{"formula": "CuAg8", "sg": "P-1", "case": "(001) slab, 12.2 Å film", "xc": "DFT (PBEsol)", "γ_surf [J/m2]": 1.20}
{"formula": "AlGaS3", "sg": "Pnma", "case": "(010) slab, 3.6 Å film", "xc": "hybrid DFT (HSE06)", "computed band gap Eg [eV]": 3.81}
{"formula": "Zr2HfC2N", "sg": "P3m1", "xc": "hybrid DFT (HSE06)", "DOS near EF (about ±0.4 eV) [states/eV per atom]": 0.134}
{"formula": "GaZnHf4N2", "sg": "P-6m2", "case": "Co atom occupying a Zn lattice site, 1 in 4", "xc": "hybrid DFT (HSE06)", "DOS near EF (about ±0.4 eV) [states/eV per atom]": 0.280}
{"formula": "TiHfSc4O10", "sg": "Cm", "case": "neutral antisite Ti on the Sc sublattice (site 2 of 4), 48-atom cell", "xc": "PBEsol+DMFT", "largest long-lived d-shell local moment in the paramagnetic state [μB]": 0.925, "largest instantaneous d-shell moment m_inst [μB]": 1.404}
{"formula": "Cd2ZnBe3Se3Te3", "sg": "P31m", "xc": "PBEsol+D3(BJ)", "computed band gap Eg [eV]": 1.35}
{"formula": "AlIrTcTa", "sg": "F-43m", "case": "(110) slab, 10.9 Å film", "xc": "hybrid DFT (HSE06)", "WF [eV]": 4.65}
{"formula": "Zn15Rh", "sg": "P312", "case": "neutral interstitial C atom, 48-atom cell, Rh-rich", "xc": "PET-MAD-S 1.6 (machine-learned potential)", "formation enthalpy [eV]": 2.78}
{"formula": "Al11MnLa", "sg": "P-1", "case": "Zn atom occupying an Al lattice site (next to 10 Al), 1 in 22", "xc": "r²SCAN+rVV10", "substitution energy E_sub [eV]": -0.13}
{"formula": "LuB12", "sg": "Fm-3m", "case": "(001) slab, 3.7 Å film", "xc": "DFT (r2SCAN)", "average distance from each atom to its closest neighbor [Å]": 1.736, "film thickness measured between the outermost atomic centers [Å]": 2.475, "shortest interatomic distance [Å]": 1.647}
{"formula": "InPd6Cr", "sg": "Pmmm", "case": "Al atom occupying an In lattice site, 1 in 4", "xc": "DFT (r2SCAN)", "DOS near EF (about ±0.4 eV) [states/eV per atom]": 0.851, "net spin magnetic moment per cell [μB]": 0.001, "maximum spin magnetic moment on a single atom [μB]": 3.405}
{"formula": "Ti4CuZn", "case": "(110) film, about 10 Å thick, with Ni for the outermost Cu", "xc": "DFT (r2SCAN)", "DOS near EF (about ±0.2 eV) [states/eV per atom]": 0.731, "spin polarization around the Fermi energy [%]": 4.88, "maximum spin magnetic moment on a single atom [μB]": 1.165}